## BaLaMn2S5 in No. 123, +0.75% (001) biaxial strain
DFT-PBEsol results
out-of-plane strain normal to (001): -0.412 %

## TaFeGa5 in No. 123, -2.25% (001) biaxial strain
DFT-r2SCAN results
out-of-plane strain normal to (001): 2.254 %

## trirutile-type MgBi2O6, -1% (001) biaxial strain
DFT-r2SCAN results
out-of-plane strain normal to (001): 0.715 %

## MoFe2Pt3 in No. 123, -0.8% (001) biaxial strain
DFT-PBEsol results
out-of-plane strain normal to (001): 0.789 %

## W5Ge3 in No. 140, -2% (001) biaxial strain
DFT-r2SCAN results
out-of-plane strain normal to (001): 2.175 %

## Ni7AlGe2 in No. 139, -0.75% (001) biaxial strain
DFT-r2SCAN results
out-of-plane strain normal to (001): 1.071 %

## PtRhCo8 in P4/m, +1% biaxial strain in the (001) plane
DFT-r2SCAN results
out-of-plane strain normal to (001): -1.311 %

## Sr4CaZn in P4/mmm, -2.4% biaxial strain in the (001) plane
DFT-r2SCAN results
out-of-plane strain normal to (001): 1.864 %

## CuCr2S4 in I41/amd, +1% biaxial strain in the (001) plane
DFT-PBEsol results
out-of-plane strain normal to (001): -1.053 %

## Ti3Fe2Pd in No. 123, +2% (001) biaxial strain
DFT-r2SCAN results
out-of-plane strain normal to (001): -2.146 %

## Sc4Au3Cu in No. 123, +1.5% (001) biaxial strain
DFT-r2SCAN results
out-of-plane strain normal to (001): -1.526 %

## Tl2MnSnTe4 in No. 121, +2% (001) biaxial strain
DFT-r2SCAN results
out-of-plane strain normal to (001): -1.051 %

## ordered Mg0.2Cd0.4Hg0.4Se in No. 119, -0.8% (001) biaxial strain
DFT-HSE06 results
out-of-plane strain normal to (001): 1.129 %

## chalcopyrite CuBSe2, -4.5% (001) biaxial strain
DFT-HSE06 results
out-of-plane strain normal to (001): 4.727 %

## ordered Zr0.5Ti0.5Pd in No. 123, -1.5% (001) biaxial strain
DFT-r2SCAN results
out-of-plane strain normal to (001): 1.675 %

## CoGaGe in No. 129, +1.2% (001) biaxial strain
DFT-PBEsol results
out-of-plane strain normal to (001): -0.641 %

## Mo4IrRhCu2 in P4/mmm, -4.5% biaxial strain in the (001) plane
DFT-r2SCAN results
out-of-plane strain normal to (001): 4.388 %

## WMn2Ge in P4/mmm, +2.25% biaxial strain in the (001) plane
DFT-r2SCAN results
out-of-plane strain normal to (001): -1.572 %

## Mo2Al3 in No. 139, +1.2% (001) biaxial strain
DFT-r2SCAN results
out-of-plane strain normal to (001): -0.978 %

## Mg2CdHgTe4 in I-4, -1.5% biaxial strain in the (001) plane
DFT-HSE06 results
out-of-plane strain normal to (001): 1.921 %

## PbSnO3 (lead metastannate) in No. 140, -1.5% (001) biaxial strain
DFT-HSE06 results
out-of-plane strain normal to (001): 1.328 %

## GeSe2 (germanium diselenide) in No. 122, +0.8% (001) biaxial strain
DFT-HSE06 results
out-of-plane strain normal to (001): -0.809 %

## BaCrS2 in No. 129, +3% (001) biaxial strain
DFT-PBEsol results
out-of-plane strain normal to (001): -0.973 %

## BaSnZrTiO6 in No. 99, -2.25% (001) biaxial strain
DFT-r2SCAN results
out-of-plane strain normal to (001): 4.408 %

## TiNiZn5 in P4/mmm, +2.4% biaxial strain in the (001) plane
DFT-r2SCAN results
out-of-plane strain normal to (001): -3.354 %

## Al3Sc2In2N7 in No. 139, +1.5% (001) biaxial strain
DFT-r2SCAN results
out-of-plane strain normal to (001): -1.151 %

## BaPbTa2O6 in No. 123, -2% (001) biaxial strain
DFT-r2SCAN results
out-of-plane strain normal to (001): 1.291 %

## TaW5Mo4 in No. 123, -1.5% (001) biaxial strain
DFT-r2SCAN results
out-of-plane strain normal to (001): 1.201 %

## ZrCoZn5 in No. 123, -2.4% (001) biaxial strain
DFT-r2SCAN results
out-of-plane strain normal to (001): 3.620 %

## Co2NiGa3 in P4/mmm, -0.5% biaxial strain in the (001) plane
DFT-r2SCAN results
out-of-plane strain normal to (001): 0.843 %

## NaLiRaSnSe4 in I-4, -0.8% biaxial strain in the (001) plane
DFT-HSE06 results
out-of-plane strain normal to (001): 0.830 %

## U4Ir4TlIn in No. 83, +0.75% (001) biaxial strain
DFT-PBEsol results
out-of-plane strain normal to (001): -0.972 %